amorphous In-Ga-Zn oxide (In:Ga:Zn = 2:1:3), Ga atom (bonded to 4 O; 2.72 Å from the defect) at interstitial H (charge -1; as a hydroxyl; nearest metals Zn at 2.5 Å, Zn at 2.6 Å, Zn at 2.6 Å, Ga at 2.7 Å and In at 2.7 Å); r2SCAN meta-GGA (remark: such values missed their lab check; a learned potential made the glass; it may ionize in a larger cell; metals trap two of the electrons, and in HSE06 such forms are almost never as stable as charge +1); gallium-71 quadrupolar coupling C_Q 15.3 MHz; EFG asymmetry parameter η 0.79
zinc-blende ZnS in F-43m, #216, substitutional vanadium impurity at the zinc site, in its lowest form at each charge; HSE06 hybrid DFT (remark: not checked against measurements); one third of the trace of the isotropic elastic dipole tensor, Tr(P)/3, in the +1 charge state with the Fermi energy at the valence-band edge (positive if the defect expands the lattice) 2.4 eV
NiAl(001)/PbZr0.5Ti0.5O3(001)/NiAl(001) capacitor (P4mm film, Ni-terminated electrodes) under short-circuit boundary conditions, 17 cation planes thick, ending in PbO, ordered alloy, CsCl-type NiAl strained to fit the film, abrupt single-domain model; LDA on r2SCAN+rVV10 geometries (remark: the same calculation in HSE06 missed its lab check); electron injection barrier at the electrode from which the polarization points away 1.23 eV; electron barrier height for polarization directed toward the interface 0.54 eV; E_F − E_V at the interface that the polarisation points away from 1.11 eV; depth of the valence-band maximum below the electrode Fermi level (P toward the interface) 1.81 eV
α-germanium, divacancy (V2) (V_Ge–V_Ge), in its lowest form at each charge; HSEsol (remark: the spin is unsure); relaxation volume in charge state -3 with the Fermi level at the valence band maximum -30.7 Å^3; trace of the relaxation volume tensor for q = -3, E_F at the CBM -54.2 Å^3; minimum dE_f/dε over defect orientations for biaxial tensile strain in the (001) plane, q = -3, E_F at the VBM 170 meV/%; maximum dE_f/dε over defect orientations for biaxial tensile strain in the (001) plane, q = -3, E_F at the VBM 227 meV/%; rate of change of the formation energy with uniaxial-stress tensile strain along [110], q = -3, Fermi energy at the valence band edge, lowest value over orientations 61 meV/%; max. dE_f/dε over orientations (uniaxial stress ∥ [110], tensile ε > 0, q = -3, E_F = E_VBM) 160 meV/%
amorphous In-Ga-O with In:Ga = 3:1, O atom (bonded to 2 In and 1 Ga; 3.70 Å from the defect) at interstitial H (charge -1; as a hydroxyl; nearest metals Ga at 2.3 Å, In at 2.7 Å, In at 2.8 Å, In at 2.9 Å and In at 3.1 Å); LAK on r2SCAN geometries (remark: such values missed their lab check; a learned potential made the glass; metals trap two of the electrons, and in HSE06 such forms are almost never as stable as charge +1; includes a lasting rearrangement of the glass); ¹⁷O quadrupole coupling constant (C_Q) 5.15 MHz
amorphous Ga-Zn-O with Ga:Zn = 5:1, Zn atom (bonded to 5 O; 2.47 Å from the defect) at an O vacancy (charge 0; the missing O was bonded to 1 Ga and 2 Zn; nearest metals Ga at 1.5 Å, Zn at 1.6 Å, Zn at 2.5 Å, Ga at 3.2 Å and Ga at 3.5 Å); r2SCAN meta-GGA (remark: not checked against measurements; a learned potential made the glass; with the core hole its sign may differ); initial-state contribution to the Zn 1s binding energy shift from the average over Zn atoms in the defect-free film 0.49 eV; initial-state Zn 1s core-level binding energy shift relative to the same atom in the defect-free structure 0.50 eV
reaction Ni(CH2CHCH2)(Cp)* → Ni(CH2CCH2)(Cp)* + H* on Ni-terminated δ-Ni2Si(100) (axes b < a < c) precovered with 4.8 I per nm², 1.05 nm² cell; rev-vdW-DF2 (remark: the barrier may be too high, as the path starts above the reactants' lowest state; the layer rearranges into a higher form than its reference, and a lower one may exist; a lower path may have been missed); C-H bond length in the transition state (breaking bond) 1.86 angstrom; imaginary frequency of the transition state (magnitude, rigid slab) 649 cm^-1; net adsorbate charge at the transition state from Bader analysis -0.05 e; zero-point vibrational energy correction to the forward reaction barrier -0.18 eV
theta-Al2O3 in C2/m, Mg on Al's site, on the Al site with 6 O neighbours at a mean 1.93 Å, net spin 1 μB at charge 0 and 0 μB at charge -1; r2SCAN meta-GGA (remark: depends on the cell's size; from an extrapolated curve; such barriers missed their lab check, and real ones can be far lower); classical h⁺ capture barrier (CCD curve crossing, q_initial = -1) 0.02 eV; hole capture barrier from Marcus theory (initial charge state -1) 0.02 eV
gaseous Ni(CO)3(CNMe), name: tricarbonyl(methyl isocyanide)nickel; PBE0-D3(BJ)//ωB97X-D3(BJ) (remark: not checked against measurements); VDE of the anionic complex of weakly interacting fragments 1.72 eV
HCHO* dissociation into CH2* + O* on the Mo(110) surface at an acac coverage of 2.3 nm⁻², 1.75 nm² cell, acac: acetylacetonate; r2SCAN+rVV10//rev-vdW-DF2 (remark: the same calculation in rev-vdW-DF2 missed its lab check on clean surfaces' barriers; the layer has a lower arrangement that the search missed; any barrier to entering the layer is left out); apparent activation barrier, referenced to the gas-phase reactant -1.93 eV
WSe2 multilayer of 6 layers stacked AbA CaC AbA BcB AbA BcB, sites lettered from the bottom, anions in capitals; DFT-LDA (remark: not checked against measurements); ⟨φ⟩_2 − ⟨φ⟩_1 (layer averages of the electrostatic potential at the atoms, numbered from the lowest layer) 76.5 mV; ⟨φ⟩_3 − ⟨φ⟩_2 (layer averages of the electrostatic potential at the atoms, numbered from the lowest layer) -64.0 mV; ⟨φ⟩_4 − ⟨φ⟩_3 (layer averages of the electrostatic potential at the atoms, numbered from the lowest layer) -62.7 mV; ⟨φ⟩_5 − ⟨φ⟩_4 (layer averages of the electrostatic potential at the atoms, numbered from the lowest layer) 61.1 mV; ⟨φ⟩_6 − ⟨φ⟩_5 (layer averages of the electrostatic potential at the atoms, numbered from the lowest layer) -76.4 mV
clean Si(100)-p(2×2) surface with asymmetric dimers, N atom (in C9H17HfN2; bonded to 2 C and Hf) of the adsorbed product of the step HfCp(NMe2)3 → Hf(C5H5)(NMe2)2* + NMe2*, coverage 0.85 per nm²; HSE06 ΔSCF on r2SCAN+rVV10 geometries (remark: not checked against measurements; the product may have lower forms); N 1s binding-energy shift relative to gas-phase HfCp(NMe2)3 (N bonded to 2 C and Hf), averaged over 3 atoms of this kind 0.64 eV
Si3N4/Si(111) stack, N atom (bonded to 1 H at 1.02 Å and 2 Si at 1.67 to 1.72 Å; 5.7 Å from the defect's centre; 1.5 Å into the amorphous Si3N4 from the interface) at an N vacancy (charge -1; 1.2 Å into the amorphous Si3N4 from the interface) in a stack; r2SCAN ΔSCF on HSE06 geometries (remark: atoms' shifts narrowly missed their lab check; one small model of the interface); N 1s XPS peak shift toward higher binding energy from the average position inside the amorphous Si3N4 before the defect is introduced -0.13 eV
orthorhombic germanium monoselenide, substitutional gold impurity at the germanium site; DD-RSH-CAM (remark: spin-orbit coupling matters here, and is left out; may be too deep; less sure for a partly filled d or f shell; a charge may not be stable; this method missed its lab check); charge-state transition level (-1/-3) referenced to the VBM 1.27 eV; charge-state transition level (-1/-3) under the CBM 0.04 eV
inward diffusion of F at the Mo/Si-terminated tetragonal MoSi2(110) surface, 1.9 F atoms/nm², from its most stable site on the surface to that 2.15 to 4.3 Å deep; rev-vdW-DF2 (remark: not checked against measurements; the saddle leads to a state with a displaced host atom); overall classical barrier height (ZPE excluded) 5.42 eV
alpha-cristobalite SiO2 (101) surface carrying 4.9 × 10¹⁴ single silanols/cm², band of the symmetric C-H stretch of CH3 bonded to C (mixed with the antisymmetric C-H stretch of CH3 bonded to N; one mode per cell) at the reacting site before the step O-Hf(NEtMe)(OH)2* + H2O → O-Hf(OH)3* + HNEtMe (earlier: Hf(NEtMe)4 binds at O-H and loses NEtMe as HNEtMe, then H2O replaces the grafted group's NEtMe with OH, releasing HNEtMe (twice)), 1.6 nm² cell; DFT (PBEsol) (remark: such values missed their lab check in r2SCAN+rVV10); harmonic vibrational wavenumber ν̃ 2954 cm^-1